Calculated properties

| Formula | Space group | Theory | zz component of the Si electric-field-gradient tensor in its principal axis system [×10²¹ V/m²] | Si quadrupolar asymmetry parameter η_Q |
|---|---|---|---|---|
| Ru3Si2Y | No. 191 | DFT-r2SCAN | -3.70 | 0.00 |